* VO2 (#29): the RPA on the spins' coupling (on r²SCAN+U's orbitals) lead of parallel spins by the RPA 12 meV per magnetic atom
* V3Si4O10F2 (#12): the RPA on the spins' coupling (on r²SCAN+U's orbitals) lead of parallel spins by the RPA -137 meV per magnetic atom